Computed values

When RbTlSc2S4 in P-6m2 is calculated with PET-MAD-S 1.6+D3(BJ) (machine-learned potential), the cell volume per atom is 23 Å³/atom.
When orthorhombic RbTe in Pbam (+1.6% uniaxial strain along [100]) is calculated with DFT-PBEsol, the lowest zone-center optical phonon frequency (negative if imaginary) is 17.97 1/cm.
We ran DFT-PBEsol on tetragonal NbRu5CuAl5 in I-4m2 (remark: without LO-TO splitting) and found that its highest-frequency Γ mode without LO–TO splitting is 358 1/cm.
When monoclinic Co6Ru in C2/m is calculated with DFT-PBEsol, the magnetization M is 1.2 μB per atom.
Experimentally, CdS (wurtzite, zincblende) has a hole mass of 0.8 m_e (300 K). When zinc-blende cadmium sulfide in F-43m is calculated with mBJ, the directionally averaged hole effective mass (harmonic mean) is 0.548 mₑ.
When rhombohedral Sc3Ir4Zn in R-3m is calculated with PET-OMat-S (machine-learned potential) (remark: without LO-TO splitting), the highest-frequency Γ mode without LO–TO splitting is 279 1/cm.
When monoclinic TlAsP2Te6 in P2_1 is calculated with DFT-PBEsol, the average distance from the Te site to its first coordination shell is 2.592 angstrom.
When hexagonal SbSe2 in P6_3/mmc is calculated with r2SCAN+D3(BJ), the cell volume per atom is 25 Å³/atom.
We ran v2-sregTM on monoclinic Ti2W3Ni in C2 and found that its theoretical bandgap is 0.0 eV.
When Ag3P in Pm-3m is calculated with WC, the ΔH_f is 0.3 eV per atom.
We ran BEEF-vdW on orthorhombic Ti2TaMoCo12 in Fmm2 (at 2.5 GPa) and found that its average DOS within approximately ±0.4 eV of the Fermi level is 1.198 states/eV per atom, its spin polarisation near the Fermi level is -29.13 % and its highest spin magnetic moment among all atomic sites is 0.830 μB.
We ran PET-OMat-S (machine-learned potential) on hexagonal Y5Ge3 in P6_3/mcm (at 1.5 GPa) and found that its cell volume per atom is 25 Å³/atom.
When 4H-germanium in P6_3/mmc (+3% shear strain between [0001] and [11-20]) is calculated with Tersoff (force field), the lowest zone-center optical phonon frequency (negative if imaginary) is 74.33 1/cm.
When monoclinic Ag4SiCS6 in Pm is calculated with DFT-r2SCAN, the ΔH_f is -0.1 eV per atom.
Experimentally, unstrained LaF3 (P-3c1) has a band gap of 10.0 eV (approximate value). We ran DFT-PBEsol on LaF3 in P63/mmc (+2% uniaxial strain along [0001]) and found that its theoretical bandgap is 6.1 eV.
We ran AM05 on monoclinic ZnMoSe4 in P2/c and found that its cell volume per atom is 22 Å³/atom.
When Bi2S2Se in R-3m is calculated with rev-vdW-DF2, the a-axis lattice constant is 4.086 angstrom, the unit-cell edge length c is 28.11 angstrom, the calculated density is 6.876 g cm⁻³ and the mean NN distance is 2.820 angstrom.
We ran PBE0 on monoclinic CdMnSe2 in Cm (-0.8% biaxial strain in the (001) plane) and found that its highest spin magnetic moment among all atomic sites is 4.463 μB.
When rhombohedral ScGe3O6H3 in R3m is calculated with MACE-MPA-0 (machine-learned potential), the ΔH_f is -1.5 eV per atom.
We ran DFT-r2SCAN on orthorhombic Hf4CO in Imma and found that its cell volume per atom is 16 Å³/atom.
When cubic HfNi4Au in F-43m is calculated with DFT-PBEsol, the cell volume per atom is 13 Å³/atom.
When In2Ga2BAs5 in R3m (-4.5% biaxial strain in the (0001) plane) is calculated with DFT-r2SCAN, the theoretical bandgap is 0.0 eV.
When monoclinic NbCr2Se5S in Cm (+1% uniaxial strain along [010]) is calculated with TM, the theoretical bandgap is 0.0 eV.
When rhombohedral Ru3CuGa4 in R-3m is calculated with WC, the average DOS within approximately ±0.2 eV of the Fermi level is 0.275 states/eV per atom.